bare Ru(0001), tris(acetylacetonato)ruthenium adsorbed on a full inhibitor layer of butanethiol (bound by BuSH → C4H9S* + ½ H2; 5.7 per nm²), 1.57 nm² cell
functional: transition-state theory on rev-vdW-DF2//r²SCAN+rVV10
remark: not checked against measurements; with estimated vibrations
log10 k_des (k_des in s⁻¹) for desorption of the intact molecule at 150 °C: 12.6

clean (110) facet of W, tetrakis(dimethylamido)zirconium adsorbed on a full inhibitor layer of butanethiol (bound by BuSH → C4H9S* + ½ H2; 6.1 per nm²), less one molecule per cell,, 1.48 nm² cell
functional: transition-state theory on r²SCAN+rVV10
remark: not checked against measurements; the reference layer relaxed to a lower form; with estimated vibrations
log10 k_des (k_des in s⁻¹) for desorption of the intact molecule at 150 °C: 12.0

OH-terminated amorphous TiO2 (4.1 OH per nm²) carrying O-Ru(C5H5)* formed via O-H* + RuCp2 → O-Ru(C5H5)* + CpH, H2 adsorbed, 1.46 nm² cell
functional: transition-state theory on rev-vdW-DF2//r²SCAN+rVV10
remark: not checked against measurements; includes a rearrangement of the surface; one patch of a glass that a learned potential made
log10 k_des (k_des in s⁻¹) for desorption of the intact molecule at 150 °C: 12.6

amorphous SiO2 with 4.1 OH per nm², tetrakis(dimethylamido)molybdenum adsorbed on a full inhibitor layer of bis(dimethylamino)dimethylsilane (bound by SiMe2(NMe2)2 + H* → SiC4H12N* + C2H7N; 2.1 per nm²), less one molecule per cell,, 1.45 nm² cell
functional: transition-state theory on r²SCAN+rVV10
remark: not checked against measurements; one patch of a glass that a learned potential made; the reference layer relaxed to a lower form; the slab has a lower form; with estimated vibrations
log10 k_des (k_des in s⁻¹) for desorption of the intact molecule at 150 °C: 11.7

bare TiN(100) surface, bis(ethylcyclopentadienyl)ruthenium adsorbed on a full inhibitor layer of butylsilane (bound by SiH3(nBu) → SiC4H11* + ½ H2; 5.6 per nm²), less one molecule per cell,, 1.78 nm² cell
functional: transition-state theory on r²SCAN+rVV10
remark: not checked against measurements; with estimated vibrations
log10 k_des (k_des in s⁻¹) for desorption of the intact molecule at 150 °C: 12.1

β-Si3N4(0001) functionalized with Si-H (6.0 nm⁻²) and NH (6.0 nm⁻²), tricarbonyl(trimethylenemethane)ruthenium adsorbed, 1.50 nm² cell
functional: transition-state theory on rev-vdW-DF2//r²SCAN+rVV10
remark: not checked against measurements
log10 k_des (k_des in s⁻¹) for desorption of the intact molecule at 150 °C: 12.7

amorphous HfO2 substrate (OH coverage 6.7 nm⁻²) on which Mo(CO)6 has reacted to give surface-bound Mo(CO)5 and free CO, H2 adsorbed, 1.19 nm² cell
functional: transition-state theory on ωB97M-V//r²SCAN+rVV10
remark: not checked against measurements; one patch of a glass that a learned potential made
log10 k_des (k_des in s⁻¹) for desorption of the intact molecule at 150 °C: 12.9
log10 k_des (k_des in s⁻¹) for desorption of the intact molecule at 250 °C: 13.0
log10 k_des (k_des in s⁻¹) for desorption of the intact molecule at 350 °C: 13.1
log10 k_des (k_des in s⁻¹) for desorption of the intact molecule at 450 °C: 13.1

Si0.5Ge0.5(100) with Si–Ge dimers each carrying OH on the Si and H on the Ge, the OH alternating sides along the row, tetrakis(dimethylamido)hafnium adsorbed, 1.22 nm² cell
functional: transition-state theory on HSE06-D3(BJ)//r²SCAN+rVV10
remark: not checked against measurements; one random arrangement of the alloy
log10 k_des (k_des in s⁻¹) for desorption of the intact molecule at 150 °C: 11.5

clean (111) facet of Cu, HfCl4 adsorbed on a full inhibitor layer of diethyl disulfide (bound by Et2S2 → 2 C2H5S*; 2.7 per nm²), 1.48 nm² cell
functional: transition-state theory on rev-vdW-DF2//r²SCAN+rVV10
remark: not checked against measurements; with estimated vibrations
log10 k_des (k_des in s⁻¹) for desorption of the intact molecule at 150 °C: 12.8

clean (110) facet of Mo, H2 adsorbed on a full inhibitor layer of HCOOH (bound by HCOOH → CHO2* + ½ H2; 7.2 per nm²), 1.54 nm² cell
functional: transition-state theory on r²SCAN+rVV10
remark: this method missed its lab check on layers' densities and losses
log10 k_des (k_des in s⁻¹) for desorption of the intact molecule at 350 °C: 13.1
log10 k_des (k_des in s⁻¹) for desorption of the intact molecule at 450 °C: 13.0

H-capped germanium (100)-(2×1) surface, one H on each atom of the dimers, tetrakis(dimethylamido)hafnium adsorbed, 1.28 nm² cell
functional: transition-state theory on optB88-vdW//r²SCAN+rVV10
remark: not checked against measurements
log10 k_des (k_des in s⁻¹) for desorption of the intact molecule at 150 °C: 10.0
log10 k_des (k_des in s⁻¹) for desorption of the intact molecule at 250 °C: 11.8
log10 k_des (k_des in s⁻¹) for desorption of the intact molecule at 350 °C: 12.9

Cu2O(100) with 5.6 bridging OH per nm² (a model of copper's native oxide), carrying the product of CoCp(CO)2 → C7H4CoO2* + H* (by C-H scission), H2 adsorbed, 1.43 nm² cell
functional: transition-state theory on HSE06-D3(BJ)//r²SCAN+rVV10
remark: not checked against measurements; the precursor's own reaction is doubtful
log10 k_des (k_des in s⁻¹) for desorption of the intact molecule at 150 °C: 12.7
log10 k_des (k_des in s⁻¹) for desorption of the intact molecule at 250 °C: 12.8
log10 k_des (k_des in s⁻¹) for desorption of the intact molecule at 350 °C: 12.9
log10 k_des (k_des in s⁻¹) for desorption of the intact molecule at 450 °C: 12.9

wurtzite CoO(0001) with 5.7 bridging OH per nm² (a model of native cobalt oxide), HfCl4 adsorbed on a full inhibitor layer of (dimethylamino)trimethylsilane (bound by SiMe3(NMe2) + H* → SiC3H9* + C2H7N; 2.8 per nm²), 1.40 nm² cell
functional: transition-state theory on optB88-vdW//r²SCAN+rVV10
remark: not checked against measurements; this method nearly closes the oxide's gap; with estimated vibrations
log10 k_des (k_des in s⁻¹) for desorption of the intact molecule at 150 °C: 12.5

CoSi2(111) (bare, Si-Co-Si termination), HfCl4 adsorbed on a full inhibitor layer of aniline (bound by aniline → C6H6N* + H*; 3.6 per nm²), 1.10 nm² cell
functional: transition-state theory on rev-vdW-DF2//r²SCAN+rVV10
remark: not checked against measurements; with estimated vibrations
log10 k_des (k_des in s⁻¹) for desorption of the intact molecule at 150 °C: 12.2

amorphous MoO3 with 4.1 OH per nm² (a model of molybdenum's native oxide), carrying the product of O-H* + Ru(acac)2(CO)2 → O-Ru(acac)(CO)2* + Hacac, H2 adsorbed, 1.46 nm² cell
functional: transition-state theory on HSE06-D3(BJ)//r²SCAN+rVV10
remark: not checked against measurements; one patch of a glass that a learned potential made; the precursor's own reaction is doubtful
log10 k_des (k_des in s⁻¹) for desorption of the intact molecule at 150 °C: 12.9
log10 k_des (k_des in s⁻¹) for desorption of the intact molecule at 250 °C: 12.8
log10 k_des (k_des in s⁻¹) for desorption of the intact molecule at 350 °C: 12.7
log10 k_des (k_des in s⁻¹) for desorption of the intact molecule at 450 °C: 12.7

hydroxylated wurtzite ZnO(0001), with 5.6 bridging OH per nm², tetrakis(dimethylamido)hafnium adsorbed on a full inhibitor layer of aniline (bound by aniline + OH* → C6H6N* + H2O; 4.9 per nm²), less one molecule per cell,, 1.44 nm² cell
functional: transition-state theory on optB88-vdW//r²SCAN+rVV10
remark: not checked against measurements; the polar slab has an unscreened field; with estimated vibrations
log10 k_des (k_des in s⁻¹) for desorption of the intact molecule at 150 °C: 9.4
log10 k_des (k_des in s⁻¹) for desorption of the intact molecule at 250 °C: 11.3
log10 k_des (k_des in s⁻¹) for desorption of the intact molecule at 350 °C: 12.5